Computed values

Within r2SCAN, RbK2VO4 in P-1, no. 2 is found to have a net magnetic moment of 0.00 μB/atom.

Cd3PdN in Pm-3m, no. 221 was studied in PBEsol, where its density equals 8.654 g/cm³, its mean distance to the nearest neighbour equals 2.407 Å, its lattice constant a equals 4.445 Å and its mean distance from the Cd site to its 2 nearest neighbours equals 2.222 Å.

CuPt in P4/mmm, no. 123 was studied in PBEsol (remark: doubtful: it includes the strain energy of another functional's geometry), where its formation energy equals -0.10 eV/atom.

Within PBE, Mn3IrO in P-4m2 is found to have a calculated band gap of 0.00 eV.

Within PBEsol, LiBaLaTeO6 in F-43m, no. 216 (under an applied pressure of 16 GPa) is found to have a volume of 11.3 Å³/atom.

Zr2Ti2CN3 in R3m was studied in PET-OMAD-S (machine-learned potential), where its shear modulus (Hill average) equals 148.7 GPa, its Young's modulus (Hill average) equals 369.2 GPa, its elastic constant C11 equals 426.1 GPa, its elastic constant C12 equals 130.5 GPa, its elastic constant C13 equals 159.3 GPa and its elastic constant C33 equals 394.3 GPa.

Within PBEsol+D3(BJ), Na2HCl in R-3m (-1% biaxial strain in the (10-10) plane) is found to have a lowest optical phonon at the zone centre (negative if imaginary) of 150.1 cm⁻¹.

MnRuPtCo in P4mm was studied in PBE (remark: not the ground state), where its calculated band gap equals 0.00 eV.

Within rev-vdW-DF2, Mo2S3Se in Imm2 is found to have a hole mass (harmonic mean over directions) of 0.836 m_e.

Within PBE, ZrGeSi2O8 in Pm, no. 6 is found to have a mean electron effective mass of 0.67 m_e.

SeMoO6 in P4/mmm, no. 123 was studied in PET-MAD-S 1.6 (machine-learned potential), where its volume equals 12.6 Å³/atom.

A 2D slab of MoSSe (strained +2% along both in-plane axes) was studied in PBE+SOC, where its calculated band gap equals 1.30 eV.

InGa3O6 in R3, no. 146 ((0001)-plane biaxial strain: -1.2%) was studied in PBEsol, where its energy relative to the unstrained cell equals 4.231 meV/atom and its mean in-plane stress, positive in tension equals -5.180 GPa.

Within MACE-MPA-0 (machine-learned potential), PbB2SnO6 in R-3 is found to have a bulk modulus of 109 GPa.

A 2D slab of SnSeTe was studied in PET-OMAD-S (machine-learned potential) (remark: without LO-TO splitting), where its highest zone-center phonon frequency equals 215 cm-1.

A 2D slab of TiSnSe4 was studied in revPBE, where its work function equals 5.53 eV.

GeSiO4 in Imm2, no. 44 was studied in PET-MAD-S 1.6 (machine-learned potential), where its volume equals 18.6 Å³/atom.

Within LDA, ScInBN3 in P3m1, no. 156 is found to have a calculated smallest direct gap of 1.480 eV.

Within PBEsol, BST50 in Fm-3m, no. 225 (remark: doubtful: the cells may differ in a second way, such as a distortion that only some of them made, so their differences needn't come from the stated change) is found to have a density of 5.645 g/cm³ and a mean distance to the nearest neighbour of 2.135 Å.

Hf3ZrO8 in Pmm2 (-1.5% biaxial strain in the (010) plane) was studied in PBEsol (remark: doubtful), where its hole mass (harmonic mean over directions) equals 1.972 m_e and its energy relative to the unstrained cell equals 4.873 meV/atom.

Within PBE, HgZn3S4 in P3m1 (+1.5% biaxial strain in the (0001) plane, other dimensions held) is found to have a lowest optical phonon at the zone centre (negative if imaginary) of 32.83 cm⁻¹.

Within PBEsol, FeCoB in Cm (+1.6% uniaxial strain along [010], other dimensions held) is found to have a density of states within about 0.4 eV of the Fermi level of 0.877 states/eV per atom, a spin polarisation near the Fermi level of -32.80 %, a largest spin moment on one atom of 1.995 μB and a uniaxial stress, positive in tension of 6.161 GPa.

NaLiTaNbO6 in C2, no. 5 ((100)-plane biaxial strain: +1%) was studied in PBE, where its volume equals 13.6 Å³/atom.

As2FeAlO6 in R3m, no. 160 was studied in PBEsol, where its net magnetic moment equals 0.50 μB/atom.